We ran mBJ on SnSiO4 (space group C2) (+2.4% biaxial strain in the (010) plane, other dimensions held) and found that its hole effective mass m_h* harmonically averaged over directions is 2.507 m₀. We ran RPBE on Co3PdB2 (space group Fmm2) (-3% uniaxial strain along [001]) and found that its net spin moment is 0.53 Bohr magnetons per atom.